We ran B3LYP on La16Bi15AlO48 (R3) and found that its computed Eg^SOC is 4.64 eV, its density is 6.35 g/cm³ and its energy relative to competing phases is 126 meV/atom.

We ran r2SCANh on Mg8Ga16Si8SbAs31 (Cm) and found that its computed Eg^SOC is 1.52 eV, its density is 4.46 g/cm³ and its energy relative to competing phases is 22 meV/atom.

We ran r2SCANh on SrMg12Zn23O36 (Cm) and found that its computed Eg^SOC is 2.96 eV, its density is 4.76 g/cm³ and its energy relative to competing phases is 67 meV/atom.

When Zr8WMo15O64 (Cm) is calculated with HSE06, the computed Eg^SOC is 4.49 eV.

We ran r2SCANh on Ca15PbGe16O48 (Cm) and found that its computed Eg^SOC is 2.79 eV, its density is 5.51 g/cm³ and its energy relative to competing phases is 77 meV/atom.

We ran HSE06 on Sr24V15O60(PO4) (R3m) and found that its computed Eg^SOC is 5.28 eV.

When Cu8Zn16Al8TeS31 (Cm) is calculated with B3LYP, the computed Eg^SOC is 2.93 eV, the density is 3.69 g/cm³ and the energy relative to competing phases is 11 meV/atom.

When MgCd3(CO3)4 (R-3) is calculated with HSE06, the computed Eg^SOC is 5.10 eV.

When Ag16GaAl8B7S32 (I-4) is calculated with B3LYP, the computed Eg^SOC is 3.29 eV, the density is 4.06 g/cm³ and the energy relative to competing phases is 79 meV/atom.

When Ag16Mg8Ga7AlF56 (C2/m) is calculated with HSE06, the computed Eg^SOC is 3.76 eV.

We ran HSEsol on Ag16In8Al7BSe32 (I-4) and found that its computed Eg^SOC is 1.47 eV, its density is 5.55 g/cm³ and its energy relative to competing phases is 5 meV/atom.

When Y17Ir6AsO36 (P1) is calculated with r2SCANh, the computed Eg^SOC is 3.00 eV, the density is 6.89 g/cm³ and the energy relative to competing phases is 99 meV/atom.